- Ge1 Pb2 S5 Sn1 (Cmc21, #36): r²SCAN+rVV10 nearest neighbours (Ge–S) 2.18 Å, nearest neighbours (Sn–S) 2.57 Å, nearest neighbours (Pb–S) 2.79 Å